We ran HSE on K₂ZnGeTe₄ (space group I-42m, tetragonal) and found that its calculated E_gap is 1.1 eV.